1. Si: silicon with 1 F, 1 Sb and 1 Si added, structure 2a0006: PBEsol energy from the start -0.20 eV
2. HfO2: the (−111) surface of monoclinic HfO2 with 2 Cl, 2 F and 2 H added, structure 38bf9e: PBEsol energy from the start -0.59 eV
3. GaN: GaN with 2 Ga and 1 Mg added, in charge state +2, structure 0ef968: PBEsol energy from the start 0.52 eV
4. SiC: 4H-SiC with 1 Al and 2 C added, and 2 Si removed, in charge state −1, structure e77e00: PBEsol energy from the start -4.39 eV
5. ZrO2: monoclinic ZrO2 with 1 N, 1 Ti and 1 H added, and 1 Zr removed, in charge state −2, structure 836cb4: PBEsol energy from the start -2.39 eV
6. SiO2: α-quartz with 1 O and 1 P added, and 1 Si removed, in charge state +1, structure b118a6: DFT-r2SCAN energy from the start -0.30 eV
7. MgO: MgO with 2 B, 1 C and 1 O added, and 2 Mg removed, in charge state +1, structure 60d76f: PBEsol energy from the start -3.58 eV